Simulation summary

1. H-covered Si(001)-2×1, strained by −1.5% in its plane, reaction SiH4(g) + H* → SiH3* + H2(g) (exchange with a surface group; the molecule's Si atom gives one of its own H atoms to the leaving group, and takes the surface's) at a surface Si atom, 2.29 nm² cell: rev-vdW-DF2//r2SCAN+rVV10 (remark: not checked against measurements) E$_{ads}$ of the unreacted molecule (negative = bound) -0.19 eV, ΔE$_{rxn}$ from the separated reactants to the separated products -0.21 eV, reaction energy from separated reactants to adsorbed products, before desorption -0.24 eV, desorption energy of the gaseous product 0.03 eV
2. (101) surface of α-cristobalite SiO$_{2}$ with a surface NH$_{2}$ density of 4.9 nm⁻², reaction N-H* + SiMe3(NMe2) → N-SiMe3* + HNMe2 (first ligand exchange), 1.63 nm² supercell: r2SCAN+rVV10 (remark: not checked against measurements; the surface is metastable, as it has a lower form) E$_{ads}$ of the unreacted molecule (negative = bound) -0.64 eV, ΔE$_{rxn}$ from the separated reactants to the separated products -0.42 eV, reaction energy from separated reactants to adsorbed products, before desorption -0.84 eV, desorption energy of the gaseous product 0.42 eV
3. β-Si$_{3}$N$_{4}$(0001) surface with 6.0 NH$_{2}$ and 6.0 NH groups per nm², etch step (*N)2(*NH)Si(NH2) + HF(g) → (*N)(*NH)SiF(NH2) + *NH (HF breaking the Si-N back bond (to *N), with a neighbouring group of the surface as the proton's relay), 1.50 nm² supercell: ωB97M-V//r2SCAN+rVV10 (remark: not checked against measurements) adsorption energy E$_{ads}$ prior to reaction, with negative values for exothermic adsorption -0.62 eV
4. clean NiAl(110), etch step HF(g) → F (on 1 Al) + H (on 1 Al and 2 Ni) (HF breaking its H-F bond), 0.92 nm² supercell: RPBE//r2SCAN+rVV10 (remark: not checked against measurements) adsorption energy E$_{ads}$ prior to reaction, with negative values for exothermic adsorption 0.04 eV, reaction energy relative to the separated reactants -0.97 eV
5. clean Si0.75Ge0.25(001)-2×1, strained to the lattice of Si (−1.0%), reaction PH3(g) → PH2* + H* (dissociative adsorption) at the two atoms of one dimer (bare Si and bare Si), 2.36 nm² cell: RPBE//r2SCAN+rVV10 (remark: not checked against measurements; one random arrangement of the alloy) E$_{ads}$ of the unreacted molecule (negative = bound) -0.76 eV, reaction energy from separated reactants to product -1.67 eV
6. (2×1)-reconstructed Si$_{0.5}$Ge$_{0.5}$(100) surface with each dimer atom capped by a single hydrogen atom, reaction Si-H* + AlMe3 → Si-AlMe2* + CH4 (ligand exchange on a hydrogen-ended surface), 1.22 nm² supercell: ωB97M-V//r2SCAN+rVV10 with a CCSD(T) cluster correction (remark: not checked against measurements; one random arrangement of the alloy) E$_{ads}$ of the unreacted molecule (negative = bound) -0.56 eV, ΔE$_{rxn}$ from the separated reactants to the separated products -0.73 eV, reaction energy from separated reactants to adsorbed products, before desorption -0.94 eV, desorption energy of the gaseous product 0.22 eV
7. HfO$_{2}$($\bar{1}$11) (monoclinic phase, bare surface), etch step CF3I(g) → CF3 (on 1 Hf and 1 O) + I (on 2 Hf) (CF3I breaking its C-I bond), 1.31 nm² supercell: HSE06-D3(BJ)//r2SCAN+rVV10 (remark: not checked against measurements) adsorption energy E$_{ads}$ prior to reaction, with negative values for exothermic adsorption -0.75 eV, reaction energy relative to the separated reactants -3.15 eV
8. β-ZrF4(-111), ligand transfer F* + Hacac → acac* + HF, which hands acac to a top Zr atom (originally bonded to 6 F), 1.80 nm² cell: ωB97M-V//r2SCAN+rVV10 (remark: not checked against measurements) adsorption energy E$_{ads}$ prior to reaction, with negative values for exothermic adsorption -1.61 eV, ΔE$_{rxn}$ (separated reactants → separated products) -0.48 eV, reaction energy from the separated reactants to the adsorbed products, before desorption -0.66 eV, product desorption energy 0.18 eV
9. Cl-covered Ge(001)-2×1, reaction H2(g) + Cl* → H* + HCl(g) (exchange with a surface group; the two bonds swap partners) at a surface Sn atom next to Ge, 2.56 nm² cell: RPBE//r2SCAN+rVV10 (remark: not checked against measurements) E$_{ads}$ of the unreacted molecule (negative = bound) 0.03 eV, ΔE$_{rxn}$ from the separated reactants to the separated products 0.53 eV, reaction energy from separated reactants to adsorbed products, before desorption 0.65 eV, desorption energy of the gaseous product -0.12 eV
10. clean GaN(10-10), strained by +3.0% in its plane, reaction NH3(g) → NH2* + H* (dissociative adsorption; NH2 goes to the Ga atom and H to the N atom) at two bonded surface atoms (bare Ga and bare N), 1.40 nm² cell: rev-vdW-DF2//r2SCAN+rVV10 (remark: not checked against measurements) E$_{ads}$ of the unreacted molecule (negative = bound) -1.42 eV, reaction energy from separated reactants to product -1.73 eV
11. adsorbate-free amorphous Al$_{2}$O$_{3}$, etch step HF(g) → F (on 1 Al) + H (on 1 O) (HF splitting its H-F bond, starting over Al and O), 1.11 nm² supercell: RPBE//r2SCAN+rVV10 (remark: not checked against measurements; one patch of a glass that a learned potential made) adsorption energy E$_{ads}$ prior to reaction, with negative values for exothermic adsorption -0.47 eV, reaction energy relative to the separated reactants -2.18 eV
12. Cl-terminated Si(001)-(2×1) with a subsurface P neighbour (one atom, just below the reaction site), reaction SiH4(g) + Cl* → H* + SiH3Cl(g) (exchange with a surface group; the two bonds swap partners) at a surface Si atom, 2.36 nm² supercell: RPBE//r2SCAN+rVV10 (remark: not checked against measurements) E$_{ads}$ of the unreacted molecule (negative = bound) 0.08 eV, ΔE$_{rxn}$ from the separated reactants to the separated products -0.20 eV, reaction energy from separated reactants to adsorbed products, before desorption 0.95 eV